DFT results

DFT-LDA gives Cs3RbN6Br2 [P4, No. 75] a mean atomic volume of 24 Å³ per atom.
r2SCAN meta-GGA gives Sr4B2O6BrCl [P3m1, No. 156] a mean atomic volume of 18 Å³ per atom.
HSE06 hybrid DFT predicts that Ni2Ga2Sn [P-3m1] (-3% biaxial strain in the (0001) plane) has a mean atomic volume of 15 Å³ per atom.
DFT-LDA predicts that BaAg3Pb [I4mm, No. 107] has a mean atomic volume of 25 Å³ per atom.